Si(100)-(2×1), with one H on each dimer atom, carrying the product of Ru(chd)(CO)3 → Ru(chd)(CO)2* + CO, reaction RuH(chd)(CO)2* + H2 → RuH(chd)(CO)(H2)* + CO, 1.18 nm² cell; r2SCAN+rVV10 (remark: not checked against measurements; other bonds change too); reaction energy (from the separated reactants to the adsorbed products) 1.33 eV; reaction energy (from the separated reactants to the separated products) 1.47 eV; desorption energy of the gaseous product 0.14 eV
pristine TiN(100), reaction [C4H10N]* + MoO2Cl2 → Cl* + [C4H10N]MoO2Cl* at a full inhibitor layer of butylamine (bound by BuNH2 → C4H10N* + ½ H2; 5.6 per nm²), less one molecule per cell,, 1.78 nm² cell; rev-vdW-DF2//r2SCAN+rVV10 (remark: not checked against measurements; in the adsorbed product the ligand only bridges to the surface); reaction energy (from the separated reactants to the adsorbed products) -4.07 eV
amorphous SiO2 with 4.1 OH per nm², reaction O-[C5H10F3Si]* + Ru(EtCp)2 → O-Ru(EtCp)* + [C5H10F3Si]EtCp (Ru(EtCp)2 = bis(ethylcyclopentadienyl)ruthenium) at a full inhibitor layer of (dimethylamino)dimethyl(3,3,3-trifluoropropyl)silane (bound by SiMe2(C2H4CF3)(NMe2) + H* → SiC5H10F3* + C2H7N; 2.1 per nm²), less one molecule per cell,, 1.45 nm² cell; rev-vdW-DF2//r2SCAN+rVV10 (remark: not checked against measurements; one patch of a glass that a learned potential made; the slab has a lower form); reaction energy (from the separated reactants to the adsorbed products) 2.03 eV
clean molybdenum (110) surface, reaction Si(NCO)4 → Si(NCO)3* + NCO* at a full inhibitor layer of aniline (bound by aniline → C6H6N* + ½ H2; 2.6 per nm²), 1.54 nm² cell; r2SCAN+rVV10 (remark: not checked against measurements); reaction energy (from the separated reactants to the adsorbed products) 0.35 eV
pristine Si–Co–Si trilayer-terminated CoSi2(111), reaction MoCl5 → MoCl4* + Cl* at a full inhibitor layer of aniline (bound by aniline → C6H6N* + H*; 3.6 per nm²), less one molecule per cell,, 1.10 nm² cell; r2SCAN+rVV10 (remark: not checked against measurements); reaction energy (from the separated reactants to the adsorbed products) -3.37 eV
amorphous HfO2 with 6.7 OH per nm², reaction O-H* + HfCl4 → O-HfCl3* + HCl at a full inhibitor layer of pivalic acid (bound by tBuCOOH + OH* → C5H9O2* + H2O; 3.3 per nm²), 1.19 nm² cell; HSE06-D3(BJ)//r2SCAN+rVV10 (remark: not checked against measurements; one patch of a glass that a learned potential made; the inhibitors move aside, over an unknown barrier); reaction energy (from the separated reactants to the adsorbed products) -1.34 eV; reaction energy (from the separated reactants to the separated products) -0.52 eV
clean ruthenium (0001) surface, reaction Hf(NMe2)4 → Hf(NMe2)3* + NMe2* (Hf(NMe2)4 = tetrakis(dimethylamido)hafnium) at a full inhibitor layer of 1,2-ethanedithiol (bound by ethanedithiol → C2H5S2* + ½ H2; 3.2 per nm²), less one molecule per cell,, 1.57 nm² cell; optB88-vdW//r2SCAN+rVV10 (remark: not checked against measurements; the inhibitors move aside, over an unknown barrier); reaction energy (from the separated reactants to the adsorbed products) -0.60 eV
amorphous Al2O3 with 7.2 OH per nm², reaction C5H7O2* + H2O → Hacac + OH* at a full inhibitor layer of acetylacetone (enol) (bound by Hacac + OH* → C5H7O2* + H2O; 3.6 per nm²), 1.11 nm² cell; ωB97M-V//r2SCAN+rVV10 (remark: r2SCAN+rVV10 missed its lab check on layers' densities and losses; one patch of a glass that a learned potential made; the gaseous product is hardly bound there; the slab has a lower form); reaction energy (from the separated reactants to the adsorbed products) 0.35 eV